First-principles data

We ran r²SCAN on r²SCAN+rVV10 geometries on the reaction Si-OH + H2S → Si-SH + H2O of one molecule with one Si-OH bond in amorphous SiO2 with one OH group per six Si atoms (Si36O75H6 model) (one typical bond, r(Si–O) = 1.61 Å, CN(attacked Si) = 4 O, CN(leaving O) = 1 H + 1 Si, θ at O = 120° relative to the bond) (remark: not checked against measurements; the glass is a bond-switching model) and found that its initial-state energy (molecule next to the bond) referenced to the free gas and the bare glass is -0.18 eV.